First-principles data

WV5N6 [C2/m]; MACE-MPA-0 (machine-learned potential); bulk modulus 282 GPa
WGeC2 [P3m1]; MACE-MPA-0 (machine-learned potential); formation energy 0.41 eV per atom